Simulation summary

When TiPt3S3Te4Se in Cm (+0.8% biaxial strain in the (100) plane) is calculated with PBEsol+DMFT, the calculated band gap E<sub>g</sub> is 0.00 eV.
We ran HISS on HfSeTe in Immm (at 4.5 GPa) (remark: doubtful) and found that its calculated band gap E<sub>g</sub> is 0.86 eV.
We ran LDA on 4Hb-TaS<sub>2</sub> in P6<sub>3</sub>/mmc (+1.5% biaxial strain in the (0001) plane) and found that its calculated band gap E<sub>g</sub> is 0.00 eV.
We ran HSE06 on Pb5S2SeTe2 in I4mm (at 4 GPa) and found that its calculated band gap E<sub>g</sub> is 0.35 eV.
We ran PBE0 on CdTeMoO6 in P-421m and found that its calculated band gap E<sub>g</sub> is 5.07 eV. As measured, it has a band gap of 3.59 eV (tetragonal).
When AlCu<sub>3</sub>Pt<sub>4</sub> in I4/mmm (-2% biaxial strain in the (001) plane) is calculated with AM05, the calculated band gap E<sub>g</sub> is 0.00 eV.
We ran GW (G0W0@r2SCAN) on AsO<sub>2</sub> in C2/c and found that its calculated band gap E<sub>g</sub> is 3.88 eV.
We ran r2SCAN on Ba2Ni2Pd2Sb3 in I-4m2 and found that its calculated band gap E<sub>g</sub> is 0.00 eV.
We ran HSE06+D3(BJ) on C<sub>2</sub>H<sub>18</sub>CdN<sub>2</sub>O<sub>12</sub>S<sub>2</sub> in P-1 (at 0.5 GPa) and found that its calculated band gap E<sub>g</sub> is 6.52 eV.
We ran LDA on YRbO<sub>2</sub> in R-3m and found that its calculated band gap E<sub>g</sub> is 3.39 eV.
When Ga4Al4Se7S in P3m1 (at 4.5 GPa) is calculated with HSE06+D3, the calculated band gap E<sub>g</sub> is 1.41 eV.
When PtLa<sub>4</sub>O<sub>8</sub> in Cmmm is calculated with evGW0@r2SCAN, the calculated band gap E<sub>g</sub> is 3.41 eV.
When AuSr<sub>2</sub>Sb in Fm-3m is calculated with HSE06, the calculated band gap E<sub>g</sub> is 0.87 eV.
When C<sub>3</sub>HClTe<sub>3</sub> in P2<sub>1</sub>/c (at 6 GPa) is calculated with r2SCAN+rVV10+SOC, the calculated band gap E<sub>g</sub> is 0.58 eV.
When InHg<sub>2</sub>AgSe<sub>2</sub>S<sub>2</sub> in P1 is calculated with TM (remark: doubtful: the gap is so narrow that the bands may be crossed or inverted), the calculated band gap E<sub>g</sub> is 0.02 eV.
When NiCoAs in F-43m is calculated with HSEsol, the calculated band gap E<sub>g</sub> is 0.00 eV.
We ran PBEsol on Sr2Cu2MgO2Se2 in I4/mmm and found that its calculated band gap E<sub>g</sub> is 1.22 eV.
We ran HSE06 on AgCSe<sub>3</sub> in R-3c and found that its calculated band gap E<sub>g</sub> is 0.00 eV.
We ran r2SCANh+SOC on Al<sub>2</sub>B<sub>4</sub>As<sub>3</sub>PSb<sub>2</sub> in Cm and found that its calculated band gap E<sub>g</sub> is 1.05 eV.
When Zr<sub>3</sub>PbSrO<sub>8</sub> in Cm is calculated with HSE06, the calculated band gap E<sub>g</sub> is 4.79 eV.
We ran HSE06 on InAuAg<sub>2</sub> in P4/mmm (on the lattice of Ni2AuIn) and found that its calculated band gap E<sub>g</sub> is 0.00 eV.
When CoCs<sub>2</sub>SeSF in Cm (+2% uniaxial strain along [11-20]) is calculated with SCAN0, the calculated band gap E<sub>g</sub> is 2.85 eV.
When cubic HfSrO<sub>3</sub> is calculated with HSE06, the calculated band gap E<sub>g</sub> is 5.31 eV. In the lab, HfSrO3 (Pm-3m) shows a band gap of 6.1 eV (cubic perovskite).
We ran HSEsol on Ca<sub>2</sub>LiNaBr<sub>6</sub> in R3 and found that its calculated band gap E<sub>g</sub> is 5.67 eV.